Q: What does DD-RSH-CAM give for indium on the cadmium site in BaCdOSe (No. 186) (substitution level 1/8)?
A: The computed HOMO-LUMO energy gap ΔE$_{HL}$ is 0.000 eV.

When Mg0.5Zn0.5O (alloy) is measured, the band gap is 4.5 eV (film).
Task: estimate the DD-RSH-CAM result for a neutral oxygen vacancy defect (next to 1 Mg and 3 Zn) in ordered Mg$_{0.5}$Zn$_{0.5}$O (No. 113) (simulation box of 32 atoms).
Answer: computed max. energy gap near E$_{F}$ 4.131 eV and computed HOMO-LUMO energy gap ΔE$_{HL}$ 4.131 eV

Task: estimate the PET-OMAD-S (machine-learned potential) result for neutral antisite indium on the zinc sublattice in CaZnIn (No. 157) (27-atom supercell, referenced to the pure elements).
Answer: E$_{form}$ -0.4 eV

Q: What does r²SCAN+D3(BJ)-ATM give for Rb2TiCl4Br2 (I4/mmm) (remark: doubtful)?
A: The hole conductivity effective mass (directional harmonic mean) is 1.284 m_0.